Within r2SCAN, La₂NiSi (space group #38) is found to have an unscreened Drude plasma energy of 2.18 eV, a lowest of the three principal unscreened plasma energies of 1.87 eV, a lowest plasmon energy of 12.56 eV, a total solar absorptance of an opaque surface of 44 %, a visible light transmission (VLT) through a 10 nm film of 22 % and a width of the hyperbolic region of 0.00 eV. Within r2SCAN, SrAu₂Al₂ (space group #139) is found to have an unscreened Drude plasma energy of 5.90 eV, a lowest of the three principal unscreened plasma energies of 4.61 eV, a lowest plasmon energy of 9.09 eV, a negative of the ratio of the real to the imaginary part of the permittivity at 633 nm of 0.57, a total solar absorptance of an opaque surface of 32 % and a visible light transmission (VLT) through a 10 nm film of 25 %. AgMg₃Se₄ (space group #221) was studied in r2SCAN, where its unscreened Drude plasma energy equals 3.25 eV, its lowest plasmon energy equals 1.22 eV, its width of the transparency window above the plasmon equals 0.00 eV, its total solar absorptance of an opaque surface equals 71 %, its visible light transmission (VLT) through a 10 nm film equals 86 % and its mean interband ε″ (800–2500 nm) equals 4.9. Within r2SCAN, Ba₂CaPd₄Sn₃ (space group #115) is found to have an unscreened Drude plasma energy of 3.19 eV, a lowest of the three principal unscreened plasma energies of 2.23 eV, a lowest plasmon energy of 11.30 eV, a negative of the ratio of the real to the imaginary part of the permittivity at 633 nm of 0.51, a total solar absorptance of an opaque surface of 45 % and a visible light transmission (VLT) through a 10 nm film of 48 %.